r²SCAN+rVV10 with HSE06 band edges predicts that Pna2_1 ZnCl2(110)/I4_1/amd YVO4(110) has a valence band offset Ev(ZnCl2) − Ev(YVO4) of 0.77 eV and a conduction band offset Ec(ZnCl2) − Ec(YVO4) of 1.88 eV.
r²SCAN+rVV10 with dielectric-dependent hybrid r²SCAN band edges predicts that I-42d AgInS2(103)/I-42d CuGaTe2(103) (remark: not checked against measurements) has a valence band offset Ev(AgInS2) − Ev(CuGaTe2) of -1.24 eV and a conduction band offset Ec(AgInS2) − Ec(CuGaTe2) of -0.62 eV.
r²SCAN+rVV10 with HSE06 band edges gives Fm-3m SrSe(100) on P4/nmm SrHBr(001) a valence band offset Ev(SrSe) − Ev(SrHBr) of 1.71 eV and a conduction band offset Ec(SrSe) − Ec(SrHBr) of -0.12 eV.
r²SCAN+rVV10 with HSE06 band edges gives I4/mmm BaO2(001)/P6_3/mmc MoS2(0001) a valence band offset Ev(BaO2) − Ev(MoS2) of -0.28 eV and a conduction band offset Ec(BaO2) − Ec(MoS2) of 2.13 eV.
r²SCAN+rVV10 with HSE06 band edges gives P-1 Ca2V2O7(001)/P-4m2 InGaP2(100) [zincblende (110)] a valence band offset Ev(Ca2V2O7) − Ev(InGaP2) of -3.52 eV and a conduction band offset Ec(Ca2V2O7) − Ec(InGaP2) of -0.79 eV.
hybrid DFT (HSE06) gives Pnma SnS(100) on P63mc CdS(10-10) (remark: this method missed its lab check) a valence band offset Ev(SnS) − Ev(CdS) of 1.11 eV and a conduction band offset Ec(SnS) − Ec(CdS) of 0.14 eV. In experiments on the interface of SnS with CdS, the valence band offset is 1.34 eV (SnS's edge is the higher, film, electrodeposited SnS on chemical bath CdS, XPS) and the conduction band offset is 0.24 eV (SnS's edge is the higher, film, electrodeposited SnS; from valence offset and gaps, XPS).
r²SCAN+rVV10 with HSE06 band edges gives F-43m ZnSe(100)/Fm-3m KH(100) a valence band offset Ev(ZnSe) − Ev(KH) of 1.16 eV and a conduction band offset Ec(ZnSe) − Ec(KH) of -1.00 eV.
r²SCAN+rVV10 with HSE06 band edges gives I-4 ZnAl2Te4(100)/F-43m InP(100) a valence band offset Ev(ZnAl2Te4) − Ev(InP) of -0.24 eV and a conduction band offset Ec(ZnAl2Te4) − Ec(InP) of 0.58 eV.